| formula | space group | method | calculated E_gap [eV] |
|---|---|---|---|
| WMo3Se3S3Te2 | Pm, no. 6 | optB88-vdW | 0.5 |